DFT results

LiNbRhGa (F-43m) by GLLB-SC → theoretical minimum direct gap minus fundamental gap from GLLB-SC 0.54 eV
zinc-blende ZnS (F-43m) by GLLB-SC → theoretical minimum direct gap minus fundamental gap from GLLB-SC 0.00 eV
YAgO2 (P63/mmc) by GLLB-SC → theoretical minimum direct gap minus fundamental gap from GLLB-SC 0.31 eV
orthorhombic dicalcium silicide (Pnma) by GLLB-SC → theoretical minimum direct gap minus fundamental gap from GLLB-SC 0.00 eV
RbYO2 (R-3m) by GLLB-SC → theoretical minimum direct gap minus fundamental gap from GLLB-SC 0.13 eV